When P on Se's site in zinc-blende ZnSe [F-43m] (charge -1) is calculated with DFT-HSE06, the isotropic on-site force constant of P is 12.6 eV/Å².

When P replacing Zn (P_Zn) in ZnTe (zinc telluride) (q = +1) is calculated with DFT-r2SCAN, the isotropic on-site force constant of P is 5.5 eV/Å².

We ran DFT-PBEsol on a P interstitial defect (P_i) in beta-silicon nitride [No. 176] (net charge: +2, unpaired electrons: 1) and found that its on-site force constant of P along the softest direction is 3.3 eV/Å², its on-site force constant of P along the intermediate principal axis is 10.3 eV/Å² and its on-site force constant of P along the stiffest direction is 11.6 eV/Å².